a-InGaZnO4 obtained at a quenching rate of 3 K ps⁻¹, Zn atom (neighbours O at 2.00, 2.03, 2.05 and 2.23 Å; H at 1.79 Å; nearest metal In at 2.93 Å; 1.79 Å from the defect) at interstitial H (charge -1; as H on metal; nearest metals Zn at 1.8 Å, In at 1.9 Å, Zn at 2.5 Å, In at 3.4 Å and Zn at 3.5 Å)
functional: HSE06 ΔSCF on r2SCAN geometries
remark: not checked against measurements; a learned potential made the glass; usually not the lowest form at this charge; includes a lasting rearrangement of the glass; without the cell's charged background, about 0.2 eV higher per unit of positive charge
Zn 2p BE shift vs. mean Zn BE of the defect-free film: 0.11 eV

free-standing HfO2 slab (parent phase: tetragonal P42/nmc, orientation: (001), cation layers: 4), orientation given for a 3.6 × 3.6 × 5.2 Å bulk cell, each surface carrying 2 adsorbed H2O per 25 Å²
functional: LDA on r2SCAN+rVV10 geometries
remark: the same calculation in r2SCAN+rVV10 missed its lab check; the film left that phase as it relaxed, and what it became depends on the search
reaction energy per H2O taken up by the bare film (negative if exothermic): -1.868 eV

gaseous GeH(vinyl)⁻, doublet, anion of: hydrido(vinyl)germanium
functional: ωB97X-D3(BJ)
distance from central Ge to ligand H: 1.618 Å
distance from central Ge to ligand C: 1.984 Å
∠C–Ge–H: 94 degrees

zinc blende GaN with Be on 18.8% of the cation sites and compensating vacancies on 6.25% of the N sites, stress-free, one quasi-random Ga39Be9N45 cell
functional: r2SCAN+rVV10
remark: not checked against measurements
energy relative to the wurtzite phase: 45.7 meV per formula unit

the reaction Pt(MeCp)(CH3)3* → Pt(MeCp)(CH2)(CH3)2* + H* on Si-terminated PtSi(011) (axes b < a < c)
functional: harmonic transition-state theory on r2SCAN+rVV10//rev-vdW-DF2
remark: the same calculation in rev-vdW-DF2 missed its lab check on barriers
decadic logarithm of the forward rate coefficient in s⁻¹ at 200 °C: -2.5
decadic logarithm of the forward rate coefficient in s⁻¹ at 300 °C: 0.1
decadic logarithm of the forward rate coefficient in s⁻¹ at 400 °C: 1.9
300 °C reverse rate constant per site at unit coverages, log10(k/s⁻¹): -18.4
log10 of the reaction probability per incident gas molecule at 300 °C: -7.6

the reaction Ru(PhEt)(chd)* → Ru(PhEt)* + chd* on Ru(0001), PhEt: ethylbenzene, chd: 1,3-cyclohexadiene
functional: harmonic transition-state theory on rev-vdW-DF2
remark: this method missed its lab check on barriers; the path may rise further; only an estimate, as no saddle converged
decadic logarithm of the forward rate coefficient in s⁻¹ at 200 °C: -4.5
decadic logarithm of the forward rate coefficient in s⁻¹ at 300 °C: -1.4
decadic logarithm of the forward rate coefficient in s⁻¹ at 400 °C: 0.8
300 °C reverse rate constant per site at unit coverages, log10(k/s⁻¹): -21.2
log10 of the reaction probability per incident gas molecule at 300 °C: -2.2

amorphous-phase ZrSiO4, reaction Zr-O + H2O → Zr-OH + H-O of one molecule with one Zr-O bond, at one 2.02 Å bond picked for a low product, with the attacked Zr bonded to 6 O, and the leaving O to 3 Zr at angles of 92° and 159° to the bond, with the molecule beside it, before it reacts
functional: r2SCAN+rVV10
remark: a learned potential made the glass; other bonds change too
d(Zr–O) between the attacked and leaving atoms: 2.02 Å
Zr(attacked)–O(molecule) distance: 4.29 Å
internuclear distance r from the transferred H to the O of the attacking molecule: 1.00 Å
internuclear distance r from the migrating H to the leaving-group O: 2.86 Å

zinc blende indium arsenide in F-43m, Si substitutional on In (Si_In)
functional: DD-RSH-CAM + a hydrogenic model with r2SCAN's band mass
remark: spin-orbit coupling matters here, and is left out; this method missed its lab check
transition level ε(0/+1) measured from the VBM: 0.53 eV
transition level ε(0/+1) measured down from the CBM: 0.00 eV

second transition state in the aqueous cleavage of the Ge-N bond of Ge(OH)3-NHGeH3 (a cluster model of germanium oxynitride) by HF, 3 further explicit waters, etchant at 1 mol/L, associative path; at this point: Ge-N breaks
functional: B3LYP-D4/C-PCM
germanium–nitrogen separation along the bond to the leaving group: 2.962 Å
magnitude of the imaginary vibrational frequency: 131 cm-1

copper in Fm-3m, freestanding 1.24-nm-thick (111)-oriented thin film, 6 atomic layers thick, top surface covered by an ordered hydrogen overlayer at 9 atoms nm⁻², T = 300 K, current ∥ [10-1]
functional: RPBE on rescaled r2SCAN geometries
remark: not checked against measurements
ballistic conductance per unit width at E − EF = -0.2 eV: 11.6 G₀/nm
ballistic conductance per unit width at E − EF = -0.1 eV: 12.3 G₀/nm
ballistic conductance per unit width at E − EF = +0.1 eV: 12.2 G₀/nm
ballistic conductance per unit width at E − EF = +0.2 eV: 11.9 G₀/nm

pentamolybdenum trisilicide in I4/mcm, vacant Si site (Va_Si)
functional: RPBE
remark: the same calculation in r2SCAN missed its lab check on diffusion in compounds; a lower path may exist
migration barrier perpendicular to the c axis: 5.34 eV
basal-plane diffusion activation energy Q, E_f + Em, stoichiometric composition at 300 °C: 6.67 eV

an isolated pair of neutral Sr and Au atoms, lowest electronic state found, relative to the separate atoms
functional: scalar-relativistic LDA
remark: not checked against measurements
energy relative to the separated atoms at R = 2.4 Å: -2.764 eV